DFT results

1. As1 C2 Hf4 Se1 in No. 187, -1.5% biaxial strain in the (0001) plane: DFT-PBEsol D(E) averaged from about 0.2 eV below to about 0.2 eV above E_F 0.290 states/eV per atom, ΔE vs. the undeformed cell 7.109 meV per atom, average in-plane normal stress (+ tensile, − compressive) -4.841 GPa